Computed values

At the DFT-r2SCAN level, B12Mg3V5 (P-6m2, No. 187) shows a minimum directional plasma frequency of 2.67 eV, a largest principal value of the plasma frequency tensor of 5.12 eV, a root mean square Fermi velocity of 4.49 10⁵ m/s, a ρλ product of 12.0 10⁻¹⁶ Ω m², a resistivity times electron mean free path along the axis where the product is smallest of 9.0 10⁻¹⁶ Ω m² and a worst-axis ρλ product of 38.7 10⁻¹⁶ Ω m².